* IrCu3 [#225]: LDA ΔH_f 0.21 eV per atom